Simulation summary

tetragonal LaFeGe3 (I4mm, no. 107)
functional: r2SCAN meta-GGA
maximum magnetic moment on an individual atom: 1.70 μB
saturation magnetization: 0.14 T
absolute value of the spin polarization at EF: 7 %
E(lowest non-FM order) − E(FM): 49 meV per magnetic atom

orthorhombic La2CoO4 (Cmce)
functional: r2SCAN meta-GGA
maximum magnetic moment on an individual atom: 2.38 μB
saturation magnetization: 0.00 T
E(lowest non-FM order) − E(FM): -104 meV per magnetic atom
experiment: ordered moment 2.9 μB (for Co)

monoclinic LuTi2Se4 (C2/m, no. 12)
functional: r2SCAN meta-GGA
maximum magnetic moment on an individual atom: 1.04 μB
saturation magnetization: 0.00 T
absolute value of the spin polarization at EF: 0.0 %
E(lowest non-FM order) − E(FM): -4 meV per magnetic atom

tetragonal GdRhTl5 (P4/mmm, no. 123)
functional: r2SCAN meta-GGA
maximum magnetic moment on an individual atom: 7.20 μB
saturation magnetization: 0.00 T
absolute value of the spin polarization at EF: 0.0 %
E(lowest non-FM order) − E(FM): -27 meV per magnetic atom